We ran r2SCAN meta-GGA on an O atom (bonded to 2 In, 1 Ga and 1 Zn; 3.43 Å from the defect) at an O vacancy (charge +2; the missing O was bonded to 2 In and 1 Zn; nearest metals Zn at 2.0 Å, In at 2.1 Å, In at 2.3 Å, Zn at 2.7 Å and Zn at 3.1 Å) in a-InGaZnO₄ (remark: such values missed their lab check; a learned potential made the glass) and found that its quadrupole coupling C_Q of ¹⁷O is -3.41 MHz and its field-gradient asymmetry η is 0.11.
When an O atom (bonded to 3 In and 1 Zn; 2.98 Å from the defect) at an O vacancy holding two H (charge +2; as one H on metal and a hydroxyl; the missing O was bonded to 1 In, 1 Ga and 2 Zn; nearest metals In at 1.8 Å, Zn at 2.0 Å, Zn at 2.2 Å, Ga at 2.4 Å and Zn at 3.6 Å) in amorphous mixed oxide of indium, gallium and zinc in the atomic proportions 2:1:1 is calculated with HSE06 on r2SCAN geometries (remark: such values missed their lab check; a learned potential made the glass), the quadrupole coupling C_Q of ¹⁷O is -2.28 MHz.
When an O atom (bonded to 3 In and 1 Zn at 1.91 to 2.34 Å) in non-crystalline In-Zn oxide of metal composition In:Zn = 2:1 (sample 1, generated by quenching, no defect introduced) is calculated with r2SCAN meta-GGA (remark: such values missed their lab check; a learned potential made the glass), the quadrupole coupling C_Q of ¹⁷O is 1.71 MHz and the field-gradient asymmetry η is 0.85.
When an O atom (bonded to 3 Ga; 3.80 Å from the defect) at interstitial H (charge -1; as a hydroxyl; nearest metals Ga at 2.4 Å, In at 2.4 Å, Ga at 2.6 Å, Ga at 2.7 Å and Ga at 3.3 Å) in amorphous In-Ga-Zn oxide (In:Ga:Zn = 1:4:1) is calculated with HSE06 on r2SCAN geometries (remark: such values missed their lab check; a learned potential made the glass; metals trap two of the electrons, and in HSE06 such forms are almost never as stable as charge +1; includes a lasting rearrangement of the glass), the quadrupole coupling C_Q of ¹⁷O is 4.75 MHz.